{"compound": "HfSi2C3", "space_group": "Imm2", "method": "PET-OMAD-S (machine-learned potential)", "volume [Å³/atom]": 12.1}
{"compound": "HfNb3Si3Ge", "space_group": "Pm, No. 6", "system": "+0.5% [010] uniaxial strain", "method": "PET-MAD-S 1.6 (machine-learned potential)", "volume [Å³/atom]": 16.0}